Q: What does PBEsol on HSE06 geometries give for substitutional Li on the Ga site complexed with substitutional S on the N site in gallium mononitride (charge 0, spin 1/2, about Cs symmetry, nucleus: S with 3 Ga at 2.23 to 2.25 Å and 1 Li at 2.25 Å, part of the defect, 3.19 Å from the atom with the most spin)?
A: The ³³S nuclear quadrupole coupling constant is 9.16 MHz and the integrated spin magnetization in the atom's Voronoi volume is 0.029 electrons.

Task: estimate the PBEsol on HSE06 geometries result for substitutional S on the P site complexed with an In vacancy in indium monophosphide (charge 0, spin 1, about Cs symmetry, nucleus: S with 3 In at 2.54 to 2.55 Å, part of the defect, 4.33 Å from the atom with the most spin) (remark: the ground state is unsure).
Answer: ³³S nuclear quadrupole coupling constant 15.6 MHz and integrated spin magnetization in the atom's Voronoi volume 0.014 electrons